With r²SCAN ΔSCF on r²SCAN+rVV10 geometries, we obtain for a surface Al atom (bonded to 5 O, and to Br of the adsorbate; 1.6 Å below the adsorbate-free surface's top heavy atom) beside reacted HBr (split into Br (on Al) and H (on O)) on hydroxylated α-Al2O3(1-102), with 4.1 terminal OH and 4.1 bridging OH per nm² (coverage 0.82 per nm²) (remark: its lab check passed, but had no case like this; its calibration, in a metal, may not carry over; other products may be lower) a core-level Al 2p3/2 binding energy (from the vacuum level of the adsorbate-free surface, calibrated to one measured line) of 79.33 eV. Calculations on a surface Al atom (bonded to 3 N, and to C of the adsorbate; 0.1 Å above the adsorbate-free surface's top heavy atom) beside reacted AlEt3 (split into C4H10Al (on Al and N) and C2H5 (on Al)) on bare AlN(10-10) (coverage 1.08 per nm²) with HSE06 ΔSCF on r²SCAN+rVV10 geometries (remark: its lab check passed, but had no case like this; its calibration, in a metal, may not carry over; other products may be lower) yield a core-level Al 2p3/2 binding energy (from the vacuum level of the adsorbate-free surface, calibrated to one measured line) of 77.39 eV.